First-principles data

Formula & Space group & Case & Theory & Remark & Result \\
\hline
clean β-Si$_3$N$_4$(0001) surface & - & Al atom (bonded to O and 2 C, and to N of the surface) of intact adsorbed AlMe2(OiPr), coverage 0.67 per nm² & r²SCAN on r²SCAN+rVV10 geometries & the surface is metastable, as it has a lower form; at best metastable, as a reacted form is lower & Bader charge of Al (ground state) 2.35 e; Bader charge of Al (with the core hole, counting its charge) 2.52 e; adsorbate's gain of Bader electrons with the core hole (which overstates the charge transfer) 0.31 \\
non-crystalline In-Ga oxide of metal composition In:Ga = 2:1 & - & O atom (bonded to 2 In and 1 Ga at 1.86 to 2.15 Å), defect-free, quenched sample 3 & r²SCAN & such values missed their lab check; a learned potential made the glass & quadrupole coupling C_Q of ¹⁷O 6.18 MHz; field-gradient asymmetry η 0.52 \\
an extra Ba atom in amorphous La2O3 & - & Fermi level at mid-gap & PBEsol on r²SCAN geometries & not checked against measurements; a learned potential made the glass & most stable charge state 2 e \\
bare amorphous InGaZnO4 & - & one impact of a neutral 25 eV H atom, incident along the normal, aimed at a point 0.1 Å from the highest In atom, on a line that passes 1.69 Å from O at the top and 0.10 Å from In 1.2 Å below the top, slab at 0 K, depths below the host's highest atom, negative above it & r²SCAN molecular dynamics & the pseudopotentials make the closest collision's repulsion too high; one trajectory, not a mean; a learned potential made the glass & kinetic energy of the projectile (at 0.1 fs) 25.04 eV; kinetic energy of the projectile (at 1 fs) 25.08 eV; kinetic energy of the projectile (at 1.9 fs) 25.12 eV; kinetic energy of the projectile (at 2.9 fs) 24.42 eV; kinetic energy of the projectile (at 3.8 fs) 13.09 eV; kinetic energy of the projectile (at 4.4 fs) 0.38 eV \\
N_O defect near the interface between amorphous HfO$_2$ and the amorphous InGaZn$_4$O$_7$ beneath it & - & 0.7 Å into the amorphous HfO2 from interface 2, at a site bonded to 3 Hf & HSE06 & one site in one model; one charge is only metastable; not converged with the cell's size; this method missed its lab check; includes rebonding & vertical level above valence band of amorphous InGaZn4O7 (charge 0 to +1) 0.23 eV; relaxation energy after the vertical transition (charge 0 to +1) 2.25 eV; mass-weighted displacement ΔQ between the charge states (+1/0) 22.5 amu^½ Å \\
vacuum-separated ZrO$_2$ (-111) slab containing 6 cation layers and constructed from the monoclinic structure (space group P21/c) & - & bare, doped with 2 Nd for Zr and 1 O vacancy per 44 Å² cell, dopants in the second cation layer & r²SCAN on r²SCAN+rVV10 geometries & not checked against measurements; includes a move of the O vacancy to the surface & solution energy (taking up hexagonal Nd2O3 and giving off monoclinic ZrO2) 0.355 eV per Nd; change on doping in the vacuum-level step (face near the dopants minus far face) -0.17 eV \\
aqueous-phase rupture of the W–O linkage in WO$_2$(OH)-OWO$_2$OH, a cluster mimicking WO$_3$, by a pair of HF molecules & - & 3 further explicit waters, etchant at 1 mol/L, its parts already together, a path on which the metal first binds the new group & ωB97M-V/SMD//B3LYP-D4 & this method missed its lab check; the metal has fewer neighbors than in many solids, so may react far more easily than its film; the metal may hold too few waters; ωB97M-V's barriers on metals are below measured ones; forms with a further bridge, which can be much lower, were left out & gas-phase electronic part of the Gibbs energy barrier at 25 °C 26.1 kJ/mol; continuum solvation part of the Gibbs energy barrier at 25 °C 33.4 kJ/mol; zero-point part of the Gibbs energy barrier at 25 °C -6.9 kJ/mol; thermal enthalpy part of the Gibbs energy barrier at 25 °C -3.3 kJ/mol; entropic (-TΔS) part of the Gibbs energy barrier at 25 °C 6.0 kJ/mol \\
wurtzite GaN & P63mc & Sr on Ga's site, charge +1, spin 1, about Cs symmetry, nucleus: Ga with 4 N at 1.93 to 1.95 Å, 3.33 Å from the atom with the most spin, mean of 2 alike & PBEsol on HSE06 geometries & - & quadrupole coupling eQVzz/h of ⁶⁹Ga -3.20 MHz; net spin on the atom (in its Voronoi cell) -0.001 electrons \\
Ge(100)-(2×1) surface with one OH and one H per dimer (all OH on the same side of the dimer row) & - & etch step (*Ge)2(*GeH)Ge(OH) + HBr(g) → (*Ge)(*GeH)GeBr(OH) + *GeH (HBr breaking the Ge-Ge back bond), at the Ge that starts bonded to O at 1.80, Ge at 2.44, Ge at 2.45 and Ge at 2.52 Å, whose 2.44 Å bond breaks, 1.28 nm² cell & rev-vdW-DF2//r²SCAN+rVV10 & not checked against measurements & reaction energy (from the separated reactants to the product) -0.40 eV \\
the reaction H2O* → OH* + H* on Ru(10-15) precovered with 1.2 dmbd per nm² & - & 1.69 nm² cell, dmbd: 2,3-dimethylbutadiene & optB88-vdW//rev-vdW-DF2 & the same calculation in rev-vdW-DF2 missed its lab check on clean surfaces' barriers; the clean surface's cell may differ in width & energy of the transition state less that on the clean surface, both relative to the gas 0.00 eV \\
gaseous MoO2H(iPr-amd) & - & name: (N,N'-diisopropylacetamidinato)hydridodioxomolybdenum & G0W0@ωB97X-D3(BJ)//ωB97X-D3(BJ) & not checked against measurements & binding energy of occupied level 7 (counted from the highest, with levels of like energy grouped) 12.1 eV; binding energy of occupied level 8 (counted from the highest, with levels of like energy grouped) 12.2 eV; binding energy of occupied level 9 (counted from the highest, with levels of like energy grouped) 12.8 eV; binding energy of occupied level 10 (counted from the highest, with levels of like energy grouped) 12.8 eV; binding energy of occupied level 11 (counted from the highest, with levels of like energy grouped) 12.9 eV; binding energy of occupied level 12 (counted from the highest, with levels of like energy grouped) 13.0 eV \\
bare Cu(110) & - & ordered monolayer of the thiol C6H6S (R-SH → RS* + ½ H2, R = phenyl), 4.46 molecules per nm², 2 per cell & r²SCAN+rVV10 on rev-vdW-DF2 geometries & this kind of calculation missed its lab check; without the metal adatoms that real thiolates bind; such changes were mostly too negative; a thicker slab binds a little more weakly & change in work function on coating -0.63 eV \\
deprotonation of [B(C$_6$H$_6$O$_7$)(OH)(H$_2$O)] in water to give [B(C$_6$H$_5$O$_7$)(OH)]⁻, H$_2$O and H⁺ & - & ligand, in any protonation state: citrate & PBE0-D3(BJ)/SMD//B3LYP-D4 with 12 explicit outer waters & the same calculation in ωB97M-V/SMD missed its lab check; the method's mean absolute error on like measurements is 2.2 log units & pKa at 25 °C 2.0 \\
rhombohedral lanthanum aluminate & - & interstitial Ge diffusion, path: the lowest for long-range travel along one line, charge +4 & r²SCAN & not checked against measurements & migration barrier 1.43 eV \\
vertical heterostructure of one SnS$_2$ monolayer on one polar α-In$_2$Se$_3$-type Ga$_2$Se$_3$ monolayer & - & 1×1 on 1×1 cells, the polar layer strained to fit, the polar layer's dipole towards SnS2, which lies on its fourfold side & optB86b-vdW & not checked against measurements; rough, as the gap is nearly or fully closed & electrostatic potential step (vacuum above minus below) 0.429 V \\
amorphous In-Ga-Zn oxide (In:Ga:Zn = 3:2:1) & - & O atom (bonded to 2 In, 1 Ga and 1 Zn at 1.88 to 2.24 Å), defect-free, quenched sample 3 & HSE06 on r²SCAN geometries & such values missed their lab check; a learned potential made the glass & quadrupole coupling C_Q of ¹⁷O -2.76 MHz \\
rock salt magnesium oxide & - & $\mathrm{Cd_{Mg}}$ defect, charge +1, spin 1/2, about D2h symmetry, nucleus: Mg with 6 O at 2.06 to 2.15 Å, 2.15 Å from the atom with the most spin, mean of 4 alike & HSE06 & - & quadrupole coupling eQVzz/h of ²⁵Mg 1.56 MHz; field-gradient asymmetry η 0.76; net spin on the atom (in its Voronoi cell) -0.004 electrons; net p spin on the atom (in its PAW sphere) -0.001 electrons \\
bare rutile TiO$_2$(110) & - & ordered monolayer of the phosphonic acid C18H39O3P (R-PO(OH)2 → RPO3H* + H*, R = octadecyl, H* on a surface anion), 5.23 molecules per nm², 2 per cell & BEEF-vdW on rev-vdW-DF2 geometries & not checked against measurements; sensitive to the slab's thickness; not every molecule is bonded to the surface; protons moved, so the layer isn't quite the equation's product & reaction energy per molecule (from the uncoated surface and the gas, negative if favourable) -2.32 eV \\
Zn$_2$SnO$_4$ (P$_{4122}$):Si_Zn 6.25%, 1.5×10²¹ cm⁻³ & - & periodic array of neutral dopants, site beside 4 O, at the undoped r2SCAN lattice, site symmetry 2, no spin-orbit coupling & TASK on r²SCAN geometries & not checked against measurements; another form is close in energy, and other methods may prefer it & shift on doping of the lowest level into which the valence band edge splits -0.557 eV; spectral weight of the lowest level into which the valence band edge splits 11 %; shift on doping of the second-lowest level into which the valence band edge splits 0.014 eV; spectral weight of the second-lowest level into which the valence band edge splits 67 % \\
hydroxylated monoclinic ZrO$_2$(-111) surface (4.5 bridging OH/nm²) & - & Zr atom (in C7H11NZr; bonded to N and 5 C, and to 3 O of the surface) of the adsorbed product of the step O-H* + O-Zr(C5H5)(NMe2)2* → (O)2Zr(C5H5)(NMe2)* + HNMe2 (earlier: ZrCp(NMe2)3 binds at O-H and loses NMe2 as HNMe2), coverage 0.75 per nm² & HSE06 ΔSCF on r²SCAN+rVV10 geometries & its lab check passed, but had no case like this; the product may have lower forms; less sure for a transition metal in a compound & core-level Zr 3d5/2 binding-energy shift (relative to the substrate's own line) -0.61 eV \\
dissociation of adsorbed Si$_2$H$_6$ into 2 adsorbed SiH$_3$ on Mo(110) at a Cp precoverage of 2.3 nm⁻² & - & 1.75 nm² cell & harmonic transition-state theory on optB88-vdW//rev-vdW-DF2 & the same calculation in rev-vdW-DF2 missed its lab check on clean surfaces' barriers; the path may rise further; any barrier to entering the layer is left out; only an estimate, as no saddle converged & log10 of the reaction probability per collision from the gas (300 °C, if the layer doesn't block it) -0.1 \\
V_O + N near the interface of m-HfO$_2$(001) on amorphous SiO$_2$ & - & 0.5 Å into the monoclinic HfO2 from interface 2 & TASK & one site in one model; involves a charge at which the stack's own anions bond to each other; the same calculation in HSE06 missed its lab check & transition level above valence band of monoclinic HfO2 (+2/+1) 0.37 eV; transition level above valence band of monoclinic HfO2 (+2/0) 0.43 eV; transition level above valence band of monoclinic HfO2 (+1/0) 0.48 eV \\
bare InP(111)A(2×2) slab & - & reaction AsH2C(CH3)3(g) → AsHC(CH3)3* + H* (dissociative adsorption; AsHC(CH3)3 goes to the In atom and H to the P atom) at two bonded surface atoms (bare In and bare P), 1.80 nm² cell & HSE06-D3(BJ)//r²SCAN+rVV10 & r2SCAN+rVV10 missed its lab check on barriers & activation barrier (from the adsorbed state) 0.97 eV; transition-state energy (relative to the separated reactants) 0.08 eV; reverse barrier 1.21 eV \\
H interstitial defect in the vicinity of the nitrided SiO$_2$/4H-SiC{0001} polar-face interface & - & 0.3 Å into the amorphous SiO2 from interface 2, the C face, (000-1), of 4H-SiC against nitrided SiO2, bonded to 1 N at charge +1, bonded to 1 C at charge -1, Fermi level at the VBM of 4H-SiC, against H2 molecules & r²SCAN & one site in one model; includes a wider rearrangement of the stack; its rebonding leaves an atom further out short of a bond; not checked against measurements & formation energy (charge 0) -0.12 eV; formation energy (charge -1) 1.06 eV \\